Simulation summary

crystal, symmetry, system, theory, remark, result
Σ5 (210)[001] symmetric tilt grain boundary in fluorite NiSi2, -, -, r²SCAN, a lower structure may exist, "radius of the largest interstitial hole, to the nearest nucleus 2.45 Å"
InAl7N8, Cm, "W on Al's site, an ordered alloy, on the 4b site with 4 N neighbours at a mean 1.90 Å", r²SCAN, this charge state isn't settled, "distance from the W atom to its nearest neighbour, N (charge 0) 2.02 Å; displacement of the W atom from the lattice site (charge 0) 0.24 Å; distance from the W atom to its nearest neighbour, N (charge -1) 2.04 Å; displacement of the W atom from the lattice site (charge -1) 0.29 Å"
gaseous C3H6, -, name: propene, ωB97M-V without VV10//ωB97X-D3(BJ), -, dipole moment 0.40 D; mean static electronic polarizability 6.02 Å³
gaseous OPh, -, name: phenoxyl radical, ωB97M-V//ωB97X-D3(BJ), -, C 2p share of the orbital emptied by vertical ionization 73 %; O 2p share of the orbital emptied by vertical ionization 26 %; root-mean-square radius of the orbital emptied by vertical ionization 2.0 Å
bare α-Al₂O₃ (0001) substrate, -, "surface Al atom (bonded to 5 O; 0.7 Å below the adsorbate-free surface's top heavy atom) beside reacted InMe3 (split into CH3In (on O) and 2 × CH3 (on Al)), coverage 0.73 per nm²", r2SCAN on r2SCAN+rVV10 geometries, other products may be lower, "Bader charge of Al (ground state) 2.48 e; Bader charge of Al (with the core hole, counting its charge) 2.91 e"
amorphous phase of In-Ga-Zn-O with 4:2:3 cation stoichiometry, -, "Zn atom (bonded to 4 O; 3.52 Å from the defect) at an O vacancy holding one H (charge -1; as H on metal; the missing O was bonded to 2 In and 2 Ga; nearest metals In at 1.5 Å, Zn at 1.7 Å, In at 2.3 Å, Ga at 2.8 Å and Ga at 3.7 Å)", LAK on r2SCAN geometries, "such values missed their lab check; a learned potential made the glass; metals trap two of the electrons, and in HSE06 such forms are almost never as stable as charge +1", quadrupole coupling C_Q of ⁶⁷Zn -22.1 MHz
amorphous hydrogenated silicon carbonitride (a-SiCN:H) containing 21 at.% hydrogen (Si₄₆N₃₂C₂₆H₂₈ model), -, "reaction Si-C + HF → Si-F + H-C of one molecule with one Si-C bond, at one 2.03 Å bond picked for a low transition state, with the attacked Si bonded to 2 N and 2 C, and the leaving C to 4 Si at angles of 112°, 121° and 131° to the bond", r2SCAN+rVV10, "barely checked against measurements; the glass is a bond-switching model; this glass's gap and easiest reactions may be those of defects; probably about 0.2 eV too low, to judge by coupled cluster on molecules", transition-state energy (relative to the free gas and the empty glass) 0.16 eV; activation barrier (from the molecule's lowest state beside the bond) 0.30 eV
amorphous phase of In-Ga-Zn-O with 5:1:6 cation stoichiometry, -, "O atom (bonded to 4 In; 3.48 Å from the defect) at an O vacancy holding one H (charge -1; as H on metal; the missing O was bonded to 1 In, 1 Ga and 1 Zn; nearest metals Ga at 1.8 Å, Zn at 2.1 Å, In at 2.7 Å, In at 3.0 Å and Zn at 3.0 Å)", r²SCAN, "such values missed their lab check; a learned potential made the glass; it may ionize in a larger cell; metals trap two of the electrons, and in HSE06 such forms are almost never as stable as charge +1; includes a lasting rearrangement of the glass", quadrupole coupling C_Q of ¹⁷O 4.52 MHz; field-gradient asymmetry η 0.35
gas-phase dissociation ZnEtBr → ZnBr + C2H5, -, -, CCSD(T)//ωB97X-D3(BJ), not checked against measurements, bond dissociation energy at 0 K 3.03 eV
"H₂O/IrO₂(110), clean surface", -, "coverage 0.83 per nm², intact", r2SCAN+rVV10, the thin slab distorts, deformation energy of the surface 0.12 eV; deformation energy of the adsorbate 0.18 eV; interaction energy of the deformed adsorbate and surface -2.23 eV; nonlocal dispersion term of the adsorption energy -0.17 eV; zero-point energy change on adsorption 0.09 eV; highest harmonic wavenumber of the adsorbate 3777 cm-1
oxidation of the Ge–Si bond in the SiGe cluster model GeH₂(SiH₃)-SiH₃ by HO₂⁻ in water, -, "2 further explicit waters, etchant at 1 mol/L, multistep oxidation", PBE0-D3(BJ)/SMD//B3LYP-D4, this method missed its lab check; the vibrations don't confirm a saddle, "Gibbs energy of the first transition state relative to the separated reactants (Si-O forms, 25 °C) 35.5 kJ/mol"
gas-phase dissociative ionization e⁻ + InMe(NMe3) → In(NMe3) + CH3⁺ + 2 e⁻, -, -, CCSD(T)//ωB97X-D3(BJ), not checked against measurements, thermochemical threshold energy at 0 K 12.12 eV
wurtzite zinc(II) oxide, P6₃mc, "N at an interstitial site, charge +2, spin 1/2, about Cs symmetry, nucleus: O with 4 Zn at 1.93 to 1.98 Å, 4.17 Å from the atom with the most spin, mean of 2 alike", PBEsol on HSE06 geometries, "this charge is never the stable one; the sign means little, as η is near 1", quadrupole coupling eQVzz/h of ¹⁷O -0.37 MHz
the aqueous cleavage of the Si-Si bond of Si(SiH3)F2-SiH3 (a cluster model of silicon) by HF2⁻, -, "3 further explicit waters, etchant at 1 mol/L, associative path", ωB97M-V/C-PCM//B3LYP-D4, this method missed its lab check, Gibbs energy of the product complex relative to the separated reactants (25 °C) -137.5 kJ/mol
amorphous SiO₂ surface with an OH density of 4.1 nm⁻², -, "reaction O-H* + TaCl5 → O-TaCl4* + HCl, 1.45 nm² cell", r2SCAN+rVV10, one patch of a glass that a learned potential made; the slab has a lower form, length of the new Ta-O bond in the product 1.90 Å
the aqueous cleavage of the Ga-O bond of [Ga(OH)3-OSi(OH)3]⁻ (a cluster model of a silicate of Ga) by acid hydrolysis with H3O⁺, -, "3 further explicit waters, etchant at 1 mol/L, hydrolysis", r2SCAN-D4/SMD//B3LYP-D4, "this method missed its lab check; the change with temperature is unreliable; the metal has fewer neighbors than in many solids, so may react far more easily than its film; the metal may hold too few waters; ωB97M-V's barriers on metals are below measured ones; forms with a further bridge, which can be much lower, were left out", "log10 of the Eyring rate per bond in s⁻¹ (80 °C, 1 mol/L of etchant) 7.9; log10 of the Eyring rate per bond in s⁻¹ (160 °C, 1 mol/L of etchant) 8.9"
bixbyite indium sesquioxide, Ia-3, "F–Mg complex (F_O–Mg_In), charge +1, spin 1/2, on the In site with 6 O at a mean 2.18 Å, about C1 symmetry, nucleus: F with 1 Mg at 2.14 Å and 3 In at 2.23 to 2.42 Å, part of the defect, 3.02 Å from the atom with the most spin", HSE, in a test radical the isotropic part was over 25% off the all-electron value, principal ¹⁹F hyperfine value (smallest in size) 6.79 MHz; principal ¹⁹F hyperfine value (middle in size) -9.09 MHz; principal ¹⁹F hyperfine value (largest in size) -9.21 MHz; core-polarization part of the isotropic ¹⁹F hyperfine coupling -2.09 MHz
the reaction CH3C(CH3)N* → CH3C(CH2)N* + H* on Si-terminated CoSi2(111), -, -, RPBE//rev-vdW-DF2, -, activation barrier from the adsorbed reactant 1.67 eV
cyclo[CH(SiI)CHCHCHCH] adsorbed on Sc/Si-terminated ScSi(010) (axes c < a < b), -, -, r2SCAN+rVV10//rev-vdW-DF2, "the same calculation in rev-vdW-DF2 missed its lab check; some starts fell apart, so it may be short-lived", "formation energy (against HI(g), SiH4(g), CH4(g) and H2(g)) 4.48 eV"
monoanion [MoCl₆]⁻ in water solution, -, "octahedral, doublet", B3LYP-D4/C-PCM with 12 explicit outer waters, -, mean bond length from Mo to Cl 2.354 Å; number of hydrogen bonds donated to the outer waters 0.00; number of hydrogen bonds accepted from the outer waters 3
formation of the AlI⁺/F⁻ ion pair in electron collisions with free AlFI molecules, -, -, CCSD(T)//ωB97X-D3(BJ), not checked against measurements, thermochemical threshold energy at 0 K 10.10 eV
IGZO, R3m, substitutional La on the Zn site, r2SCAN with HSE06 band edges, a further charge may be stable; this method missed its lab check, highest stable charge 1 e; lowest stable charge 0.00 e
Si–O bond cleavage in SiF₃-OSiH₃ (a cluster model of SiO₂) by H₂PO₄⁻ in aqueous solution, -, "3 further explicit waters, etchant at 1 mol/L, associative path", ωB97M-V/SMD//B3LYP-D4, this method missed its lab check; the change with temperature is unreliable, "Gibbs energy barrier at 80 °C (largest rise from the reactants or any minimum reached first) 32.9 kJ/mol; log10 of the Eyring rate per bond in s⁻¹ (80 °C, 1 mol/L of etchant) 8.0; Gibbs energy barrier at 160 °C (largest rise from the reactants or any minimum reached first) 46.8 kJ/mol; log10 of the Eyring rate per bond in s⁻¹ (160 °C, 1 mol/L of etchant) 7.3"
bare Mo(110), -, "C atom (in C10H9ClHf; bonded to H, 2 C and Hf; one of 7 alike) of reacted HfCp2Cl2 (split into C10H9ClHf (on Mo), H (on Mo) and Cl (on Mo)), coverage 0.89 per nm²", r2SCAN ΔSCF on r2SCAN+rVV10 geometries, "its lab check passed, but had no case like this; other products may be lower", "core-level C 1s binding energy (from the Fermi level, calibrated to one measured line) 285.04 eV"
(001)-oriented polar orthorhombic ZrO₂ (space group Pca2_1) between short-circuited (111)-oriented silver electrodes, -, "8 cation planes thick, fcc Ag strained to fit the film, abrupt single-domain model, polarization counted from cubic fluorite", PBEsol on r2SCAN+rVV10 geometries, the same calculation in r2SCAN+rVV10 missed its lab check; the electrode is strained by up to 5.3%; includes any change in the interface's bonding, change in the electron barrier on polarization switching (pointing away from the electrode minus toward it) 0.16 eV
Al, Fm-3m, interstitial H, GGA-PBEsol, not checked against measurements, formation energy relative to that of H's most stable site 0.00 eV
bilayer of WSSe (S-W-Se from the bottom) on MoSSe (S-Mo-Se from the bottom) in AbA AbA stacking, -, "sites lettered from the bottom, anions in capitals, strained to a common lattice", HSE06-D3(BJ) on r2SCAN+rVV10 geometries, not checked against measurements, electrostatic potential step (vacuum above minus below) 1507.2 mV
reaction 12 Al(CH3)2Cl(g) + ScBr3(g) → Al3Sc(s) + 6 Al(CH3)Cl2(g) + 3 AlBr(g) + 18 CH3(g), -, -, optB88-vdW//rev-vdW-DF2, "this method missed its lab check, putting depositions too far uphill", electronic reaction energy 36.81 eV; reaction free energy with each gas at 1 bar (200 °C) 26.64 eV; reaction free energy with each gas at 1 bar (300 °C) 24.87 eV; reaction free energy with each gas at 1 bar (400 °C) 23.11 eV
gas-phase dissociative ionization e⁻ + Al(tBu)Cl2 → AlCl2 + tBu⁺ + 2 e⁻, -, -, ωB97M-V//ωB97X-D3(BJ), not checked against measurements, thermochemical threshold energy at 0 K 9.70 eV
alpha-aluminum trifluoride, R-3c, substitutional H on the F site, r²SCAN, -, "distance from the H atom to its nearest neighbour, F (charge +2) 1.09 Å; displacement of the H atom from the lattice site (charge +2) 3.91 Å"
gaseous CH3CH2CH(CH3)NHC(CH3)CH2CH3, -, -, ωB97M-V//ωB97X-D3(BJ), not checked against measurements; the ion is at best metastable, adiabatic electron affinity -0.03 eV
C₆H₆* + O* → cyclo[CCHCHCHCHCH]* + OH* on the Ir(111) surface, -, -, rev-vdW-DF2, not checked against measurements, reaction energy (each species adsorbed separately) 0.82 eV